Simulation summary

- single N-for-O substitution in an amorphous oxide with cation composition In:Ga:Zn = 10:1:1, O site, d(O–In) = 2.09, 2.15, 2.26, 2.42 Å in the pristine structure: r2SCAN (remark: a learned potential made the glass; not checked against measurements, and a related check on crystals missed; a single hole may be bound too weakly; one site in one model; includes a lasting rearrangement of the glass) (1+/0) defect level below the bottom of the conduction band 0.36 eV, (1+/0) defect level above the top of the valence band 0.67 eV
- amorphous InGaZnO4 containing an O_i defect, site with a peroxide configuration at q = 0, one O bonded to two In (2.16, 2.40 Å), the other to Ga (1.86 Å) and In (2.24 Å): r2SCAN (remark: a learned potential made the glass; not checked against measurements, and a related check on crystals missed; a single hole may be bound too weakly; one site in one model) (1-/2-) defect level below the bottom of the conduction band 0.88 eV, (1-/2-) defect level above the top of the valence band 0.38 eV
- oxygen vacancy (V_O) in amorphous indium zinc oxide with In:Zn = 5:1, averaged over 8 O sites, each coordinated by 3 In: HSE06 (remark: a learned potential made the glass; not checked against measurements; the RPA puts such levels lower in energy; leaves out sites that trap nothing; some of its traps are shallow in r2SCAN, and may ionise in a larger cell) (2+/0) defect level below the bottom of the conduction band -0.32 eV
- O-O dimer formed by self-trapped holes (peroxide, defect charge +2) in an amorphous oxide with cation ratio In:Ga:Zn = 1:2:1, within a few Å of a VBM O site, initial bond lengths: O–Ga 1.78 Å, O–Zn 1.96 Å, O–In 2.02 Å: HISS (remark: a learned potential made the glass; not checked against measurements, and a related check on crystals missed; a single hole may be bound too weakly; one site in one model; includes a lasting rearrangement of the glass) (2+/1+) defect level below the bottom of the conduction band 2.03 eV, (2+/1+) defect level above the top of the valence band 1.68 eV